First-principles data

GaAl2B3N6 (Cm) by PBE+D3(BJ) → calculated lowest direct bandgap 4.199 eV